Relaxed structures from a DFT study of interstitial In near the interface of amorphous HfO2 on amorphous InGaZn4O7

They can include metastable forms and reference structures, such as a clean host or a free molecule. Learned potentials proposed many of the starting structures, and made any amorphous part.

A periodic cell (Ga11Hf40In12O157Zn44, charge +2, net moment 1 μB), relaxed in r2SCAN:
264
Lattice="11 0 0 0 11 0 0 0 26.5684" pbc="T T T"
O 4.34 8.6 0.197
O 10.907 7.088 0.548
O 2.915 6.449 0.695
O 9.691 9.476 0.844
In 1.44 2.472 0.869
O 6.74 8.957 0.951
Zn 7.313 7.099 1.143
Zn 0.135 10.755 1.082
O 6.163 5.532 1.305
Zn 5.893 1.791 1.456
O 1.238 4.431 1.512
Zn 2.835 8.338 1.535
O 1.849 9.947 1.477
O 5.152 10.982 1.534
In 7.981 10.493 1.605
O 10.841 1.537 2.029
Zn 4.426 5.995 1.986
Zn 3.304 0.043 2.174
Zn 10.178 7.924 2.181
O 7.792 1.439 2.295
O 2.62 1.844 2.485
O 5.402 3.243 2.586
O 8.912 4.13 2.638
Zn 5.518 9.141 2.579
Zn 6.939 4.364 2.676
Ga 9.29 2.363 2.763
O 8.428 7.262 2.773
O 4.237 7.774 2.896
Zn 1.475 5.175 3.237
O 3.451 5.398 3.607
O 0.131 6.539 3.63
O 7.05 9.971 3.594
Zn 0.975 1.851 3.723
In 3.731 3.208 3.743
O 10.264 9.196 3.881
O 4.029 10.559 4.003
In 9.08 5.708 4.094
Zn 5.807 0.283 4.383
Zn 8.221 8.676 4.402
O 9.957 1.902 4.502
O 1.721 3.519 4.451
O 2.205 8.379 4.549
O 7.124 4.905 4.589
Ga 3.606 7.022 4.625
Ga 0.42 7.991 4.748
Zn 10.153 10.963 4.678
O 5.035 2.071 5.04
O 1.288 0.311 5.089
Ga 2.757 10.045 5.162
Zn 6.379 3.387 5.41
O 8.327 7.221 5.64
O 5.069 7.386 5.699
O 10.095 4.988 5.846
Zn 1.084 4.704 5.909
Zn 6.577 6.175 6.047
Zn 9.587 3.101 6.083
O 8.966 10.462 6.12
O 2.421 6.13 6.197
O 6.036 10.893 6.395
Ga 1.216 1.372 6.626
O 0.153 7.995 6.571
O 7.781 2.46 6.714
Zn 5.406 9.016 6.661
Zn 4.729 1.355 6.802
O 5.393 4.505 6.834
Ga 7.73 0.545 6.911
O 0.471 3.002 6.926
O 3.303 9.521 6.888
In 9.527 6.612 7.287
Zn 10.246 9.624 7.347
O 2.893 1.167 7.404
Zn 3.774 5.352 7.386
Zn 2.041 7.749 7.497
O 0.277 0.274 7.781
O 7.697 5.552 7.9
In 6.67 3.673 8.331
O 6.408 8.401 8.267
Ga 2.694 10.511 8.477
O 5.205 2.093 8.616
O 7.735 0.333 8.733
Zn 0.663 3.932 8.684
O 10.763 5.641 8.718
O 3.544 6.975 8.722
O 9.442 8.442 8.724
O 2.637 4.201 8.823
O 1.572 9.107 8.936
Zn 3.296 2.419 9.07
Zn 4.672 8.442 9.315
Ga 0.346 0.999 9.486
In 6.777 6.517 9.486
Zn 5.8 0.53 9.563
O 4.224 10.316 9.618
In 7.747 9.39 9.749
O 10.705 2.656 9.806
O 2.172 0.961 9.92
O 5.351 4.989 9.922
In 3.306 5.639 10.316
In 10.948 8.971 10.256
Zn 8.277 1.398 10.407
O 7.394 3.179 10.37
Ga 10.314 5.939 10.441
O 10.206 10.943 10.409
O 6.075 8.057 10.741
O 8.448 6.173 10.82
O 6.934 0.016 11.068
O 0.479 7.181 11.148
Zn 5.566 3.477 11.156
O 8.959 8.945 11.474
In 3.415 0.037 11.613
O 4.177 2.147 11.624
Zn 8.386 4.338 11.608
O 10.372 4.594 11.739
Zn 10.664 2.662 11.759
O 2.181 4.786 11.873
O 1.695 9.879 11.99
Zn 2.396 2.89 12.076
O 3.737 6.957 12.073
Zn 2.064 8.015 12.151
Zn 9.521 10.668 12.235
O 9.048 1.611 12.304
Ga 5.234 7.997 12.397
Zn 8.425 7.403 12.45
O 4.795 9.765 12.657
O 0.959 1.844 12.927
Zn 6.473 10.787 12.908
O 5.132 4.272 12.989
Zn 0.46 5.553 13.067
O 6.619 7.113 13.301
Zn 3.364 5.329 13.428
O 8.158 4.143 13.564
Zn 1.196 10.872 13.719
O 3.625 0.797 13.81
O 6.519 1.61 13.772
Ga 8.23 2.306 13.841
O 1.45 7.139 13.772
O 10.335 9.965 13.84
Zn 6.513 5.201 13.872
O 9.567 6.668 13.885
Hf 4.677 2.466 13.963
O 2.813 3.372 14.097
O 7.257 9.667 14.316
Zn 10.808 8.115 14.37
O 10.893 4.275 14.678
Zn 4.195 10.201 14.768
Hf 1.141 2.706 14.93
O 4.624 8.213 14.883
O 2.229 9.684 15.001
O 9.269 1.548 15.18
O 3.128 5.737 15.35
Hf 6.668 7.921 15.316
Hf 8.937 10.341 15.339
Hf 9.267 5.269 15.363
Hf 2.626 7.706 15.456
O 1.017 0.86 15.594
O 7.151 5.928 15.614
O 4.989 3.359 15.838
O 8.606 8.355 16.035
O 8.161 3.787 16.237
O 0.691 7.781 16.2
O 4.997 0.077 16.497
O 10.416 9.946 16.585
O 7.775 0.248 16.731
O 1.875 3.264 16.768
Hf 1.411 10.279 16.9
Hf 3.312 4.696 17.06
Hf 8.768 2.062 17.186
O 9.749 6.016 17.176
O 5.026 6.051 17.227
O 6.071 8.372 17.207
Hf 6.559 4.692 17.348
O 2.946 8.66 17.292
In 5.053 1.933 17.353
Hf 10.161 8.008 17.5
Hf 6.296 10.23 17.781
O 10.258 3.48 17.966
O 2.048 0.742 18.072
O 7.038 2.625 18.141
O 10.12 0.993 18.319
O 2.754 6.086 18.348
O 4.685 3.815 18.368
Hf 4.318 7.604 18.378
Hf 0.879 2.272 18.534
O 7.598 5.595 18.692
O 0.316 9.386 18.699
O 8.644 8.652 18.844
O 4.846 9.614 19.079
O 7.425 0.096 19.227
Hf 9.507 5.03 19.165
O 5.014 1.419 19.364
O 2.179 3.705 19.365
O 0.252 6.849 19.369
Hf 9.393 10.539 19.626
O 5.654 7.215 19.916
O 8.635 3.445 20.18
Hf 1.734 5.578 20.166
Hf 4.037 3.169 20.269
Hf 7.139 1.864 20.403
Hf 7.639 7.709 20.378
Hf 1.065 8.687 20.405
O 0.569 1.908 20.523
O 2.838 7.528 20.464
O 2.364 10.257 20.518
Hf 4.309 10.837 20.561
O 10.857 4.618 20.731
O 8.947 1.016 20.911
O 8.903 6.324 20.893
O 5.861 3.401 21.077
O 10.884 10.284 21.096
O 3.533 4.98 21.215
O 3.295 1.571 21.265
O 8.414 9.408 21.285
O 6.066 0.476 21.525
Hf 9.951 2.674 21.577
Hf 4.66 7.344 21.727
Hf 1.532 0.623 21.871
O 4.621 9.399 21.971
O 10.896 7.953 22.087
O 6.655 7.997 22.211
O 1.358 5.945 22.294
Hf 10.146 5.869 22.493
O 7.825 2.53 22.578
O 5.701 5.855 22.688
O 10.801 1.134 22.948
Hf 9.809 9.835 22.866
Hf 6.455 10.038 22.872
O 1.72 3.303 23.004
Hf 6.501 4.042 22.967
O 1.675 9.675 23.003
O 10.247 3.914 23.184
Hf 2.947 4.719 23.213
O 8.229 5.481 23.425
O 3.476 7.186 23.366
Hf 1.449 7.686 23.529
O 8.211 10.883 23.548
O 4.586 3.445 23.614
O 2.286 0.988 23.808
O 8.742 8.28 23.833
Hf 7.046 7.042 24.149
O 5.68 0.525 24.264
Hf 0.526 2.445 24.492
O 10.858 6.677 24.469
O 5.937 8.823 24.571
Hf 7.718 1.476 24.705
O 10.782 9.589 24.703
Hf 4.013 1.871 24.88
O 7.159 3.55 24.937
Zn 9.119 4.113 24.909
O 2.374 5.674 24.908
Hf 1.813 10.41 25.035
O 9.509 2.063 25.086
O 5.522 6.071 25.274
O 2.12 8.393 25.313
Hf 3.854 7.155 25.528
O 2.383 2.892 25.621
O 10.953 4.068 25.741
Hf 9.785 8.074 25.671
O 3.621 0.018 25.788
O 8.136 6.949 25.929
O 0.77 0.854 26.051
Hf 5.506 10.157 26.148
O 7.281 0.342 26.318
Zn 5.889 4.376 26.279
O 5.13 2.562 26.36
Hf 1.045 5.597 26.469

A periodic cell (Ga11Hf40In12O157Zn44, charge +2, net moment 1 μB), relaxed in r2SCAN:
264
Lattice="11 0 0 0 11 0 0 0 26.5684" pbc="T T T"
O 4.371 8.551 0.088
O 2.915 6.403 0.637
O 10.904 7.098 0.576
In 1.446 2.519 0.848
O 9.68 9.492 0.882
O 6.719 8.963 0.962
Zn 7.299 7.115 1.137
Zn 0.108 10.784 1.085
O 6.153 5.545 1.33
O 1.856 9.96 1.33
Zn 5.881 1.767 1.434
Zn 2.841 8.341 1.405
O 1.213 4.465 1.48
O 5.13 10.959 1.535
In 7.95 10.498 1.619
O 10.837 1.561 2.032
Zn 4.402 6.01 1.968
Zn 3.282 0.045 2.131
Zn 10.147 7.924 2.196
O 7.782 1.431 2.336
O 2.603 1.85 2.463
O 5.411 3.212 2.607
Zn 5.483 9.153 2.562
O 8.896 4.128 2.662
Zn 6.925 4.358 2.687
Ga 9.28 2.362 2.777
O 8.401 7.263 2.791
O 4.176 7.799 2.85
Zn 1.452 5.183 3.208
O 3.433 5.411 3.595
O 7.007 9.963 3.614
Zn 0.964 1.851 3.718
In 3.715 3.211 3.722
O 0.104 6.53 3.65
O 10.238 9.198 3.904
O 3.97 10.582 3.995
In 9.049 5.711 4.111
Zn 5.757 0.274 4.388
O 1.706 3.527 4.432
Zn 8.183 8.678 4.426
O 9.941 1.899 4.52
O 7.099 4.895 4.606
Ga 3.578 7.043 4.597
O 2.17 8.383 4.565
Zn 10.119 10.961 4.71
Ga 0.387 7.984 4.763
O 1.257 0.318 5.099
O 4.991 2.073 5.053
Ga 2.724 10.052 5.17
Zn 6.344 3.377 5.416
O 8.286 7.215 5.662
O 5.043 7.403 5.669
Zn 1.046 4.702 5.894
O 10.056 4.984 5.861
Zn 9.554 3.095 6.098
Zn 6.534 6.172 6.051
O 8.914 10.446 6.134
O 2.384 6.12 6.2
O 5.99 10.891 6.404
Ga 1.178 1.373 6.643
O 0.106 7.979 6.579
O 7.745 2.453 6.733
Zn 5.362 9.01 6.685
Zn 4.67 1.352 6.806
O 5.364 4.513 6.832
Ga 7.685 0.535 6.932
O 0.45 3.013 6.92
O 3.275 9.515 6.89
In 9.487 6.604 7.312
O 2.846 1.151 7.42
Zn 3.722 5.317 7.383
Zn 10.208 9.61 7.376
Zn 2 7.735 7.497
O 0.176 0.303 7.765
O 7.654 5.548 7.929
O 6.361 8.395 8.294
In 6.614 3.679 8.35
Ga 2.644 10.498 8.481
O 5.178 2.078 8.599
Zn 0.659 3.924 8.694
O 10.72 5.615 8.731
O 3.503 6.97 8.722
O 9.398 8.427 8.741
O 7.681 0.318 8.751
O 2.635 4.163 8.804
O 1.48 9.114 8.886
Zn 3.29 2.385 9.189
Zn 4.633 8.419 9.362
Ga 0.271 0.984 9.486
In 6.754 6.516 9.526
Zn 5.744 0.515 9.563
O 4.174 10.295 9.613
O 10.69 2.658 9.81
In 7.707 9.378 9.78
O 2.095 0.898 9.902
O 5.329 4.974 9.9
In 3.284 5.626 10.305
In 10.923 8.971 10.304
O 7.343 3.17 10.378
O 10.129 10.934 10.413
Zn 8.179 1.373 10.462
Ga 10.272 5.907 10.46
O 8.408 6.154 10.846
O 6.019 8.028 10.778
O 6.848 10.987 11.078
Zn 5.524 3.483 11.18
O 0.42 7.162 11.154
O 4.056 2.156 11.445
O 8.91 8.92 11.484
In 3.354 10.992 11.601
Zn 8.312 4.334 11.666
Zn 10.538 2.627 11.767
O 10.303 4.562 11.752
O 2.123 4.765 11.776
O 1.64 9.8 11.926
Zn 2.258 2.868 11.995
O 3.701 6.926 12.061
Zn 2.009 7.95 12.19
O 8.938 1.571 12.347
Zn 9.474 10.647 12.262
Zn 8.405 7.392 12.51
Ga 5.189 7.956 12.475
O 4.752 9.738 12.659
O 0.865 1.77 12.852
Zn 6.426 10.761 12.945
O 5.059 4.247 12.973
Zn 0.293 5.54 13.143
O 6.599 7.068 13.327
Zn 3.212 5.313 13.416
O 8.039 4.095 13.584
O 3.499 0.753 13.693
Zn 1.18 10.801 13.701
O 6.39 1.597 13.78
O 1.441 7.043 13.793
O 10.353 9.877 13.788
Ga 8.126 2.264 13.926
Hf 4.525 2.454 13.907
Zn 6.415 5.176 13.937
O 9.559 6.594 13.91
O 2.66 3.351 13.959
O 7.322 9.616 14.257
Zn 10.803 8.041 14.468
O 10.756 4.191 14.648
Zn 4.128 10.167 14.752
Hf 1.031 2.655 14.872
O 4.616 8.165 14.851
O 2.186 9.582 14.98
O 9.191 1.506 15.229
Hf 9.002 10.267 15.333
Hf 9.189 5.199 15.44
O 3.124 5.673 15.357
Hf 6.676 7.946 15.351
O 1.01 0.807 15.528
Hf 2.614 7.629 15.525
O 7.144 5.942 15.646
O 4.641 3.32 15.743
O 8.643 8.279 16.031
O 0.699 7.565 16.249
O 8.004 3.724 16.277
O 4.921 0.027 16.421
O 10.516 9.789 16.502
O 7.803 0.058 16.696
O 1.758 3.318 16.655
Hf 1.452 10.306 16.916
In 5.365 1.995 17.139
Hf 3.328 4.606 17.067
O 9.7 5.936 17.232
O 5.056 6.142 17.201
O 6.083 8.514 17.204
Hf 8.62 1.959 17.348
O 2.947 8.714 17.302
Hf 6.632 4.893 17.504
Hf 10.217 7.943 17.561
Hf 6.236 10.399 17.796
O 2.072 0.811 18.007
O 10.146 3.363 17.959
O 10.213 0.93 18.191
O 4.918 3.878 18.285
O 2.804 6.141 18.275
Hf 4.352 7.662 18.369
Hf 0.918 2.339 18.452
O 7.602 3.262 18.686
O 0.361 9.482 18.69
O 7.622 5.973 18.811
O 8.712 8.783 18.875
O 7.64 0.559 19.038
O 2.412 3.733 19.077
O 4.908 9.62 19.129
O 5.026 1.428 19.208
Hf 9.295 4.76 19.229
O 0.4 7.029 19.36
Hf 9.497 10.653 19.619
O 5.657 7.233 19.913
Hf 1.772 5.608 20.024
Hf 4.142 3.146 20.148
O 0.077 4.433 20.267
Hf 7.697 7.68 20.282
O 0.814 1.854 20.433
Hf 1.131 8.724 20.375
O 2.904 7.539 20.475
Hf 4.397 10.909 20.546
Hf 7.331 2.05 20.588
O 2.459 10.29 20.55
O 8.704 3.712 20.843
O 9.185 1.251 20.889
O 9.056 6.411 20.908
O 5.872 3.495 21.088
O 10.954 10.323 21.094
O 3.427 4.858 21.191
O 3.434 1.618 21.298
O 8.406 9.556 21.299
O 6.217 0.455 21.379
Hf 10.383 2.814 21.574
Hf 4.7 7.424 21.715
Hf 1.655 0.639 21.901
O 4.701 9.462 21.981
O 10.985 8.031 22.109
O 1.27 5.915 22.245
O 6.743 8 22.155
O 5.687 5.911 22.671
Hf 9.972 6.12 22.709
Hf 6.601 10.032 22.738
O 7.491 2.361 22.752
O 1.504 3.125 22.794
Hf 9.902 9.851 22.838
O 10.856 1.111 22.939
Hf 6.404 4.063 23.043
Hf 2.732 4.581 23.096
O 1.724 9.696 23.072
O 10.241 4.098 23.156
O 3.514 7.266 23.362
O 8.134 5.439 23.504
Hf 1.519 7.673 23.504
O 4.477 3.482 23.62
O 8.944 8.011 23.671
O 8.279 10.775 23.664
O 2.324 0.984 23.867
Hf 7.033 7.071 24.126
O 5.685 0.553 24.25
Hf 0.49 2.371 24.539
O 6.089 8.884 24.516
O 10.95 6.689 24.573
Hf 7.675 1.463 24.673
O 10.758 9.631 24.739
O 2.359 5.647 24.8
Hf 4.032 1.861 24.877
Zn 9.1 4.067 24.882
O 9.504 2.056 25.036
O 7.139 3.536 25.024
Hf 1.84 10.377 25.094
O 5.566 6.059 25.263
O 2.095 8.346 25.339
O 2.345 2.936 25.548
Hf 3.858 7.074 25.471
O 10.934 4.054 25.74
Hf 9.828 8.092 25.694
O 3.647 0.014 25.812
O 8.124 7.078 25.923
O 0.775 0.871 26.069
Hf 5.529 10.146 26.095
Zn 5.888 4.37 26.322
O 7.225 0.385 26.364
O 5.044 2.595 26.407
Hf 1.03 5.615 26.396

A periodic cell (Ga11Hf40In12O157Zn44, charge +2, net moment 1 μB), relaxed in r2SCAN:
264
Lattice="11 0 0 0 11 0 0 0 26.5684" pbc="T T T"
O 4.324 8.552 0.211
O 10.88 7.093 0.567
O 2.892 6.411 0.689
In 1.426 2.485 0.874
O 9.675 9.487 0.858
O 6.679 8.973 1.025
Zn 0.113 10.764 1.116
Zn 7.286 7.128 1.152
O 6.149 5.547 1.3
O 1.838 9.935 1.427
Zn 5.859 1.817 1.489
O 1.156 4.436 1.487
Zn 2.814 8.313 1.53
O 5.132 0.006 1.56
In 7.955 10.506 1.601
O 10.82 1.547 2.034
Zn 4.407 5.991 1.995
Zn 3.273 0.039 2.17
Zn 10.145 7.931 2.196
O 7.774 1.462 2.251
O 2.602 1.847 2.483
O 5.394 3.267 2.633
O 8.894 4.145 2.644
Zn 6.926 4.395 2.685
Zn 5.489 9.147 2.664
Ga 9.266 2.377 2.762
O 8.396 7.276 2.784
O 4.206 7.767 2.905
Zn 1.44 5.181 3.206
O 3.413 5.399 3.602
O 0.107 6.548 3.63
O 7.038 10.006 3.619
Zn 0.947 1.859 3.725
In 3.701 3.217 3.755
O 10.251 9.208 3.882
O 4.013 10.545 3.996
In 9.056 5.726 4.104
Zn 5.779 0.307 4.395
O 1.684 3.532 4.433
Zn 8.208 8.713 4.44
O 9.924 1.907 4.501
O 7.106 4.916 4.6
Ga 3.575 7.016 4.636
O 2.183 8.384 4.552
Zn 10.136 10.972 4.684
Ga 0.4 7.996 4.75
O 1.276 0.32 5.084
O 4.998 2.077 5.052
Ga 2.739 10.047 5.165
Zn 6.348 3.396 5.409
O 8.309 7.234 5.648
O 5.051 7.394 5.688
O 10.074 4.996 5.848
Zn 1.061 4.715 5.898
Zn 9.565 3.109 6.086
Zn 6.556 6.185 6.056
O 8.934 10.445 6.107
O 2.407 6.13 6.198
O 6.011 10.9 6.399
Ga 1.199 1.38 6.626
O 0.135 7.997 6.57
O 7.758 2.462 6.706
Zn 5.386 9.021 6.657
Zn 4.705 1.361 6.815
O 5.369 4.511 6.838
Ga 7.711 0.547 6.902
O 0.459 3.014 6.915
O 3.291 9.526 6.888
In 9.51 6.617 7.291
Zn 10.228 9.627 7.348
O 2.869 1.17 7.409
Zn 3.746 5.344 7.405
Zn 2.018 7.748 7.501
O 0.229 0.293 7.761
O 7.68 5.55 7.897
In 6.649 3.674 8.331
O 6.394 8.399 8.255
Ga 2.683 10.515 8.481
O 5.188 2.095 8.617
O 7.726 0.335 8.722
Zn 0.653 3.936 8.678
O 10.763 5.651 8.711
O 3.518 6.974 8.73
O 9.428 8.441 8.722
O 2.626 4.198 8.843
O 1.542 9.12 8.917
Zn 3.285 2.414 9.107
Zn 4.658 8.441 9.302
Ga 0.327 0.999 9.472
In 6.761 6.515 9.482
Zn 5.785 0.532 9.559
O 4.213 10.314 9.612
In 7.733 9.392 9.74
O 10.69 2.658 9.792
O 2.149 0.943 9.912
O 5.336 4.991 9.933
In 3.293 5.643 10.335
In 10.938 8.972 10.258
Zn 8.266 1.405 10.391
O 7.376 3.183 10.366
Ga 10.31 5.944 10.434
O 10.191 10.941 10.394
O 6.059 8.058 10.725
O 8.443 6.18 10.805
O 6.925 0.022 11.053
Zn 5.554 3.481 11.175
O 0.471 7.184 11.156
O 8.947 8.949 11.465
In 3.409 0.033 11.619
O 4.153 2.137 11.585
Zn 8.376 4.346 11.591
Zn 10.666 2.665 11.746
O 10.359 4.595 11.724
O 2.165 4.797 11.893
O 1.689 9.872 11.986
Zn 2.397 2.898 12.068
O 3.721 6.949 12.087
Zn 2.058 8.012 12.172
Zn 9.51 10.677 12.217
O 9.042 1.62 12.283
Zn 8.417 7.404 12.434
Ga 5.212 7.999 12.377
O 4.785 9.762 12.642
O 0.964 1.837 12.9
Zn 6.439 10.812 12.888
O 5.116 4.273 13.008
Zn 0.465 5.543 13.053
O 6.604 7.109 13.268
O 8.148 4.164 13.547
Zn 3.337 5.321 13.49
Zn 1.21 10.867 13.709
O 3.657 0.78 13.839
O 6.519 1.632 13.751
Ga 8.226 2.33 13.813
O 1.44 7.131 13.793
O 10.339 9.975 13.817
Zn 6.495 5.201 13.894
O 9.551 6.689 13.881
Hf 4.67 2.467 13.995
O 2.806 3.365 14.072
O 7.251 9.708 14.281
Zn 10.799 8.126 14.355
O 10.885 4.279 14.644
Hf 1.131 2.709 14.911
O 4.597 8.191 14.87
Zn 4.221 10.21 14.86
O 2.249 9.682 15.008
O 9.282 1.589 15.147
Hf 6.655 7.937 15.248
Hf 9.26 5.271 15.339
Hf 8.931 10.408 15.284
O 3.074 5.705 15.435
Hf 2.611 7.68 15.481
O 1.006 0.851 15.553
O 7.164 5.96 15.604
O 4.96 3.278 15.866
O 8.567 8.424 15.992
O 8.137 3.811 16.23
O 0.658 7.874 16.213
O 5.173 10.974 16.548
O 10.369 10.002 16.57
O 7.831 0.3 16.748
O 1.869 3.25 16.727
Hf 1.373 10.27 16.857
O 9.743 6.058 17.134
O 6.062 8.294 17.146
Hf 8.825 2.108 17.183
Hf 3.34 4.639 17.177
O 5.04 6.01 17.193
In 5.279 1.868 17.347
O 2.939 8.657 17.308
Hf 6.618 4.744 17.421
Hf 10.066 8.064 17.451
Hf 6.536 10.104 17.823
O 10.273 3.513 17.901
O 2.027 0.714 18.034
O 7.146 2.677 18.211
O 10.166 1.042 18.323
Hf 4.406 7.619 18.29
O 4.832 3.834 18.385
O 2.825 6.132 18.401
Hf 0.929 2.289 18.494
O 7.661 5.705 18.748
O 8.412 8.747 18.696
O 0.173 9.38 18.723
O 4.989 9.59 19.058
O 2.351 3.725 19.199
Hf 9.619 5.064 19.164
O 7.483 0.175 19.277
O 5.002 1.441 19.34
O 0.214 6.821 19.369
Hf 9.432 10.579 19.642
O 5.624 7.177 19.907
Hf 1.767 5.574 20.154
Hf 4.098 3.146 20.254
O 8.711 3.502 20.269
Hf 7.659 7.652 20.34
Hf 1.047 8.688 20.392
O 0.729 1.86 20.478
Hf 7.223 1.902 20.505
O 0.075 4.423 20.45
O 2.382 10.238 20.48
Hf 4.317 10.834 20.471
O 2.748 7.501 20.629
O 9.052 1.072 20.954
O 8.969 6.32 20.96
O 5.888 3.435 21.1
O 8.665 9.255 21.137
O 10.962 10.32 21.13
O 3.357 1.552 21.29
O 3.485 4.918 21.266
O 6.052 0.446 21.484
Hf 10.178 2.75 21.5
Hf 4.652 7.339 21.705
Hf 1.594 0.604 21.903
O 4.535 9.395 21.942
O 10.99 7.986 22.105
O 6.676 8.11 22.171
O 1.259 5.875 22.328
O 5.793 5.903 22.622
O 7.631 2.412 22.658
Hf 9.996 6.077 22.736
Hf 9.816 9.789 22.807
O 10.825 1.139 22.927
O 1.572 3.185 22.916
Hf 6.224 10.09 22.931
Hf 6.428 4.028 23.043
O 10.154 4.039 23.062
O 1.751 9.677 23.063
Hf 2.779 4.623 23.197
O 3.53 7.148 23.385
Hf 1.546 7.669 23.496
O 8.12 10.69 23.505
O 4.506 3.459 23.639
O 8.142 5.413 23.608
O 8.926 7.973 23.654
O 2.284 0.976 23.873
Hf 7.013 7.079 24.104
O 5.604 0.544 24.288
Hf 0.494 2.367 24.516
Hf 7.711 1.405 24.628
O 10.957 6.695 24.568
O 5.866 8.802 24.597
O 10.726 9.62 24.696
Hf 3.977 1.882 24.934
Zn 9.079 4.031 24.87
O 2.38 5.646 24.896
O 9.495 2.012 25.032
O 7.103 3.429 24.994
Hf 1.808 10.375 25.082
O 5.546 6.023 25.234
O 2.124 8.356 25.321
Hf 3.87 7.099 25.533
O 2.328 2.929 25.595
O 10.91 4.063 25.678
Hf 9.814 8.09 25.689
O 3.598 0.018 25.848
O 8.072 7.155 25.918
O 0.756 0.854 26.076
Hf 5.468 10.136 26.218
O 7.26 0.287 26.274
Zn 5.879 4.356 26.301
O 5.022 2.593 26.442
Hf 1.008 5.599 26.426
